Calculated properties

reaction Mo(C6H6)2* → Mo(cyclo[CCHCHCHCHCH])(C6H6)* + H* on Mo(110) precovered with 1.1 C6H6 per nm², slab area 1.75 × 10⁻¹⁴ cm² per cell
functional: rev-vdW-DF2
remark: this method missed its lab check on clean surfaces' barriers; any barrier to entering the layer is left out
Ea,app (from the gas-phase reactant): -0.99 eV

reaction Rh(EtCp)(cod)* → Rh(cod)* + (EtCp)* on Rh(111), cod: 1,5-cyclooctadiene
functional: RPBE//rev-vdW-DF2
remark: the path may rise further; only an estimate, as no saddle converged
Ea,app (from the gas-phase reactant): 1.12 eV

the reaction Ru(EtCp)2* → Ru(EtCp)* + (EtCp)* on Ru(0001) precovered with 3.8 NH per nm², 1.59 nm² cell
functional: RPBE//rev-vdW-DF2
remark: a lower path, on which other bonds change too, may exist; the path may rise further; only an estimate, as no saddle converged
Ea,app (from the gas-phase reactant): 3.38 eV